Computed values

C₈H₁₆MnN₆O₈ (space group P2₁/c) by r2SCAN+rVV10 => m*_DOS (electrons) 12 m0, effective DOS Nc (T = 300 K) 1e+21 per cm³, splitting between the lowest CB and the next like-spin CB 0.00 eV, energy separation to the opposite-spin conduction band minimum 0.33 eV, DOS effective mass m*_DOS (holes) 17 m0, NV (300 K) 1.8e+21 per cm³
Sc₂NiBaS₄ (space group Cmcm) by DFT (r2SCAN) => m*_DOS (electrons) 2.1 m0, effective DOS Nc (T = 300 K) 7.8e+19 per cm³, energy separation to the next conduction band 0.00 eV, mh 0.99 m0, DOS effective mass m*_DOS (holes) 1.1 m0, NV (300 K) 2.8e+19 per cm³
PrYCl3 (space group C2/m) by r2SCAN+rVV10 => m*_DOS (electrons) 4.8 m0, effective DOS Nc (T = 300 K) 2.6e+20 per cm³, energy separation to the next conduction band 0.04 eV, mh 2.2 m0, DOS effective mass m*_DOS (holes) 5.2 m0, NV (300 K) 3e+20 per cm³
FePd2O6 (space group P-31m) by r2SCAN+rVV10 => m*_DOS (electrons) 2.9 m0, effective DOS Nc (T = 300 K) 1.2e+20 per cm³, splitting between the lowest CB and the next like-spin CB 0.28 eV, mh 4.0 m0, DOS effective mass m*_DOS (holes) 4.5 m0, NV (300 K) 2.4e+20 per cm³
CsTlFe2I8 (space group P-3) by r2SCAN+U+rVV10 => m*_DOS (electrons) 11 m0, effective DOS Nc (T = 300 K) 9.6e+20 per cm³, splitting between the lowest CB and the next like-spin CB 0.00 eV, mh 3.5 m0, DOS effective mass m*_DOS (holes) 5.3 m0, NV (300 K) 3e+20 per cm³
LaSrPS (space group R3m) by r2SCAN+rVV10 => m*_DOS (electrons) 1.0 m0, effective DOS Nc (T = 300 K) 2.6e+19 per cm³, energy separation to the next conduction band 1.99 eV, mh 1.0 m0, DOS effective mass m*_DOS (holes) 1.7 m0, NV (300 K) 5.5e+19 per cm³
SnFeCo₂O₆ (space group R3) by r2SCAN+U => m*_DOS (electrons) 12 m0, effective DOS Nc (T = 300 K) 1.1e+21 per cm³, splitting between the lowest CB and the next like-spin CB 0.08 eV, energy separation to the opposite-spin conduction band minimum 0.44 eV, mh 3.1 m0, DOS effective mass m*_DOS (holes) 5.6 m0
Sr₂TeAt₂ (space group P-3m1) by r2SCAN+rVV10 => m*_DOS (electrons) 1.3 m0, effective DOS Nc (T = 300 K) 3.6e+19 per cm³, energy separation to the next conduction band 1.53 eV, mh 0.81 m0, DOS effective mass m*_DOS (holes) 0.82 m0, NV (300 K) 1.9e+19 per cm³
PuNa₃O₄ (space group Cmmm) by DFT (r2SCAN) => m*_DOS (electrons) 12 m0, effective DOS Nc (T = 300 K) 1e+21 per cm³, splitting between the lowest CB and the next like-spin CB 0.12 eV, mh 8.9 m0, DOS effective mass m*_DOS (holes) 16 m0, NV (300 K) 1.7e+21 per cm³
C10H6N8 (space group P21/c) by r2SCAN+rVV10 => m*_DOS (electrons) 3.7 m0, effective DOS Nc (T = 300 K) 1.8e+20 per cm³, energy separation to the next conduction band 0.17 eV, mh 11 m0, DOS effective mass m*_DOS (holes) 13 m0, NV (300 K) 1.2e+21 per cm³
Sr₂K₂TeO₆ (space group C2/m) by DFT (r2SCAN) => m*_DOS (electrons) 0.52 m0, effective DOS Nc (T = 300 K) 9.3e+18 per cm³, energy separation to the next conduction band 2.96 eV, mh 5.8 m0, DOS effective mass m*_DOS (holes) 6.1 m0, NV (300 K) 3.8e+20 per cm³
VTiCaO₅ (space group C2/c) by r2SCAN+U => m*_DOS (electrons) 0.76 m0, effective DOS Nc (T = 300 K) 1.7e+19 per cm³, splitting between the lowest CB and the next like-spin CB 0.49 eV, energy separation to the opposite-spin conduction band minimum 0.47 eV, mh 2.6 m0, DOS effective mass m*_DOS (holes) 2.0 m0
monoclinic GaTlSe₂ by r2SCAN+rVV10 => m*_DOS (electrons) 0.81 m0, effective DOS Nc (T = 300 K) 1.8e+19 per cm³, energy separation to the next conduction band 0.12 eV, mh 0.29 m0, DOS effective mass m*_DOS (holes) 0.35 m0, NV (300 K) 5.2e+18 per cm³
TaCrPdO₆ (space group P4₂nm) by r2SCAN+U => m*_DOS (electrons) 1.2 m0, effective DOS Nc (T = 300 K) 3.1e+19 per cm³, splitting between the lowest CB and the next like-spin CB 0.12 eV, mh 8.7 m0, DOS effective mass m*_DOS (holes) 9.8 m0, NV (300 K) 7.6e+20 per cm³
BeCsI₃ (space group C2/m) by r2SCAN+rVV10 => m*_DOS (electrons) 2.0 m0, effective DOS Nc (T = 300 K) 7.3e+19 per cm³, energy separation to the next conduction band 0.01 eV, mh 1.7 m0, DOS effective mass m*_DOS (holes) 3.3 m0, NV (300 K) 1.5e+20 per cm³
Ba(BF4)2 (space group R-3m) by DFT (r2SCAN) => m*_DOS (electrons) 0.60 m0, effective DOS Nc (T = 300 K) 1.2e+19 per cm³, energy separation to the next conduction band 0.58 eV, mh 7.5 m0, DOS effective mass m*_DOS (holes) 20 m0, NV (300 K) 2.3e+21 per cm³
Zn₂TlRb₃F₈ (space group P-3m1) by DFT (r2SCAN) => m*_DOS (electrons) 0.72 m0, effective DOS Nc (T = 300 K) 1.5e+19 per cm³, energy separation to the next conduction band 0.98 eV, mh 4.8 m0, DOS effective mass m*_DOS (holes) 8.6 m0, NV (300 K) 6.3e+20 per cm³
C19H15ClN2O (space group P-1) by r2SCAN+rVV10 => m*_DOS (electrons) 5.8 m0, effective DOS Nc (T = 300 K) 3.5e+20 per cm³, energy separation to the next conduction band 0.02 eV, mh 15 m0, DOS effective mass m*_DOS (holes) 9.2 m0, NV (300 K) 7e+20 per cm³
Zr₆SrO₂F₂₂ (space group P6₃mc) by DFT (r2SCAN) => m*_DOS (electrons) 24 m0, effective DOS Nc (T = 300 K) 2.9e+21 per cm³, energy separation to the next conduction band 0.00 eV, DOS effective mass m*_DOS (holes) 23 m0, NV (300 K) 2.8e+21 per cm³, energy offset between the first and second valence bands 0.00 eV
ZnMn₃O₇·3H₂O (space group R-3) by r2SCAN+U+rVV10 => m*_DOS (electrons) 5.9 m0, effective DOS Nc (T = 300 K) 3.6e+20 per cm³, splitting between the lowest CB and the next like-spin CB 0.00 eV, energy separation to the opposite-spin conduction band minimum 0.40 eV, mh 9.3 m0, DOS effective mass m*_DOS (holes) 9.0 m0
Zr₂PrF₁₁ (space group Ibam) by DFT (r2SCAN) => m*_DOS (electrons) 6.0 m0, effective DOS Nc (T = 300 K) 3.7e+20 per cm³, energy separation to the next conduction band 0.02 eV, mh 11 m0, DOS effective mass m*_DOS (holes) 10 m0, NV (300 K) 8.4e+20 per cm³
Cu₃V₂O₁₁ (space group C2/m) by DFT (r2SCAN) => m*_DOS (electrons) 4.5 m0, effective DOS Nc (T = 300 K) 2.4e+20 per cm³, splitting between the lowest CB and the next like-spin CB 0.00 eV, energy separation to the opposite-spin conduction band minimum 0.01 eV, mh 4.8 m0, DOS effective mass m*_DOS (holes) 5.9 m0
C₆H₈Cu₂Mo₃N₆O₁₀ (space group P-1) by r2SCAN+rVV10 => m*_DOS (electrons) 16 m0, effective DOS Nc (T = 300 K) 1.6e+21 per cm³, energy separation to the next conduction band 0.05 eV, DOS effective mass m*_DOS (holes) 18 m0, NV (300 K) 1.9e+21 per cm³, energy offset between the first and second valence bands 0.00 eV
MnSnGeO5 (space group C2/c) by r2SCAN+U => m*_DOS (electrons) 0.32 m0, effective DOS Nc (T = 300 K) 4.5e+18 per cm³, splitting between the lowest CB and the next like-spin CB 2.65 eV, mh 10 m0, DOS effective mass m*_DOS (holes) 7.8 m0, NV (300 K) 5.5e+20 per cm³
CaEu2TeO6 (space group R-3) by DFT (r2SCAN) => m*_DOS (electrons) 0.35 m0, effective DOS Nc (T = 300 K) 5.3e+18 per cm³, splitting between the lowest CB and the next like-spin CB 2.33 eV, energy separation to the opposite-spin conduction band minimum 0.15 eV, DOS effective mass m*_DOS (holes) 31 m0, NV (300 K) 4.2e+21 per cm³
C14H14Cl2FeN3O3 (space group P-1) by r2SCAN+rVV10 => m*_DOS (electrons) 14 m0, effective DOS Nc (T = 300 K) 1.4e+21 per cm³, splitting between the lowest CB and the next like-spin CB 0.14 eV, DOS effective mass m*_DOS (holes) 20 m0, NV (300 K) 2.2e+21 per cm³, energy separation to the next valence band of the same spin 0.32 eV
IrK₂H₂F₈ (space group P2₁/c) by DFT (r2SCAN) => m*_DOS (electrons) 21 m0, effective DOS Nc (T = 300 K) 2.3e+21 per cm³, splitting between the lowest CB and the next like-spin CB 0.00 eV, energy separation to the opposite-spin conduction band minimum 2.26 eV, mh 43 m0, DOS effective mass m*_DOS (holes) 12 m0
ZrCoSr₂O₆ (space group Fm-3m) by r2SCAN+U => m*_DOS (electrons) 3.0 m0, effective DOS Nc (T = 300 K) 1.3e+20 per cm³, splitting between the lowest CB and the next like-spin CB 0.23 eV, mh 1.9 m0, DOS effective mass m*_DOS (holes) 4.3 m0, NV (300 K) 2.2e+20 per cm³
ZnScInTe3 (space group Cmcm) by r2SCAN+rVV10 => m*_DOS (electrons) 1.6 m0, effective DOS Nc (T = 300 K) 5e+19 per cm³, energy separation to the next conduction band 0.11 eV, mh 0.48 m0, DOS effective mass m*_DOS (holes) 1.1 m0, NV (300 K) 2.8e+19 per cm³
NiZnO₂ (space group R-3m) by r2SCAN+U => m*_DOS (electrons) 0.27 m0, effective DOS Nc (T = 300 K) 3.5e+18 per cm³, splitting between the lowest CB and the next like-spin CB 1.46 eV, mh 1.6 m0, DOS effective mass m*_DOS (holes) 3.7 m0, NV (300 K) 1.8e+20 per cm³
ThAs₈O₁₈ (space group C2/c) by DFT (r2SCAN) => m*_DOS (electrons) 6.3 m0, effective DOS Nc (T = 300 K) 4e+20 per cm³, energy separation to the next conduction band 0.00 eV, mh 3.1 m0, DOS effective mass m*_DOS (holes) 2.7 m0, NV (300 K) 1.1e+20 per cm³
LiBH₂ (space group Cm) by DFT (r2SCAN) => m*_DOS (electrons) 0.62 m0, effective DOS Nc (T = 300 K) 1.2e+19 per cm³, energy separation to the next conduction band 2.84 eV, mh 0.61 m0, DOS effective mass m*_DOS (holes) 2.2 m0, NV (300 K) 8e+19 per cm³